Calculated properties

formula & symmetry & case & measured & theory & remark & heat of formation [eV per atom] \\
\hline
Pd-Ni-Sn compound Pd$_2$NiSn & P4/mmm & - & - & PBEsol & - & -0.40 \\
Mg-Rh-Au-Zn compound Mg$_2$RhAu$_3$Zn$_{10}$ & Cm & - & - & r2SCAN & - & -0.22 \\
zirconium titanium nitride (ZrTi$_2$N) & Cmmm & - & - & PBEsol & - & -1.12 \\
niobium tungsten molybdenum sulfide (NbWMoS$_6$) & Cm & - & - & r2SCAN+SOC & doubtful: it includes the strain energy of another functional's geometry & -1.04 \\
NbOF$_2$ & P4/mmm & - & - & RPA@r2SCAN & - & -2.77 \\
tin indium selenide (SnIn$_2$Se$_4$) & R$\bar{3}$m & - & - & rev-vdW-DF2 & - & -0.48 \\
iridium chromium bismuth oxide (IrCr$_2$BiO$_8$) & Cmmm & - & - & PBEsol & - & -1.42 \\
potassium lithium manganese hydride (K$_2$LiMnH$_6$) & P$\bar{3}$m1 & - & - & HSE06 & doubtful: it includes the strain energy of another functional's geometry & -0.22 \\
Ge2Ga2S5 & P-3m1 & - & - & r2SCAN & doubtful: it includes the strain energy of another functional's geometry & -0.41 \\
cobalt selenide (Co$_2$Se) & Cmcm & - & - & LDA & doubtful: it includes the strain energy of another functional's geometry & -0.15 \\
zincblende vanadium monosulfide & - & - & VS (phase not stated): formation enthalpy -45 kcal/mol, or -0.976 eV/atom (298 K) & r2SCAN & - & -0.94 \\
Ca2GeP2 & Cmc21 & - & - & HSE06 & - & -0.85 \\
413 MAX phase Ti$_4$AlN$_3$ & - & - & - & r2SCAN & - & -1.65 \\
Pd2AuTe6 & P-31m & - & - & r2SCAN-L & doubtful: it includes the strain energy of another functional's geometry & -0.21 \\
TaSn$_4$S$_8$Se$_2$ & P3m1 & - & - & rev-vdW-DF2 & - & -0.56 \\
CrVO4-type GaPO4 & Cmcm & - & GaPO4 (trigonal, P3121): formation enthalpy -2.441 eV/atom & PBEsol & - & -2.18 \\
Hg$_2$Mg$_5$S$_4$Se$_3$ & R3m & - & - & PBEsol & - & -0.98 \\
RhPt7 & Fm-3m & - & - & PET-OMat-S (machine-learned potential) & - & 0.00 \\
HfZr$_2$GeS$_8$ & C222 & - & - & MACE-MPA-0 (machine-learned potential) & - & -1.04 \\
silver indium sulfide & R$\bar{3}$m & - & - & PET-OMat-S (machine-learned potential) & - & -0.36 \\
Ta-Au compound TaAu$_2$ & Cmmm & - & - & PBEsol & - & 0.08 \\
ordered ScLaSb$_{0.75}$As$_{0.25}$ & Amm2 & - & - & MACE-MPA-0 (machine-learned potential) & - & -0.71 \\
InAlBSb3 & Cc & - & - & LDA & - & 0.14 \\
Cr-Pd-Pt compound Cr$_2$Pd$_3$Pt$_5$ & Pm & ferromagnetic configuration & - & AM05 & doubtful: it includes the strain energy of another functional's geometry & -0.08 \\